Calculated properties

Compound; Symmetry; Theory; Remark; Mixing enthalpy with respect to P-4m2 ZnGeAs2 and P-4m2 CdGeAs2 [meV/atom]
Zn2CdGe3As6; C2; r²SCAN-L; doubtful: it includes the strain energy of another functional's geometry; 6.770